1. amorphous InGaZnO4, Zn atom (bonded to 4 O at 1.91 to 2.13 Å), defect-free, quenched sample 2: LAK on r²SCAN geometries (remark: such values missed their lab check; a learned potential made the glass) ⁶⁷Zn NMR quadrupolar coupling parameter C_Q 33.7 MHz